antifluorite magnesium stannide [Fm$\bar{3}$m, no. 225] (in the unit cell of Mg$_2$Pb) was studied in SCAN, where its lowest optical phonon at the zone centre (negative if imaginary) equals 175.3 cm⁻¹.